With r²SCAN+rVV10, we obtain for SiMe4 adsorbed on hydroxylated monoclinic HfO2(-111), with 2.3 terminal OH and 2.3 bridging OH per nm² (coverage 0.76 per nm², intact) a sum of the net atomic Bader charges over the adsorbate of 0.02 e and a change in vacuum level on adsorption of -0.30 eV.
With r2SCAN, we obtain for an O atom (bonded to 2 Ga and 1 Zn; 3.43 Å from the defect) at interstitial H (charge -1; as a hydroxyl; nearest metals Ga at 2.4 Å, Zn at 2.5 Å, Ga at 2.6 Å, Zn at 2.6 Å and Zn at 3.0 Å) in low-density a-InGaZnO4 model with ρ = 5.24 g·cm⁻³ (remark: such values missed their lab check; a learned potential made the glass; metals trap two of the electrons, and in HSE06 such forms are almost never as stable as charge +1; includes a lasting rearrangement of the glass) a ¹⁷O C_Q of -3.97 MHz and an EFG tensor asymmetry of 0.59.
Calculations on Cd incorporated on the Si sublattice in alpha-quartz SiO2 in P3_221 (spin state with total moment 4 μB for defect charge +2 and 3 μB for defect charge +1, metastable form of the defect at charge +1) with DD-r²SCAN (remark: the same atoms are lower as another defect; the spin is unsure; such values missed their lab check) yield a full width at half maximum of the emission band at 0 K for electron capture at charge +2 of 0.60 eV.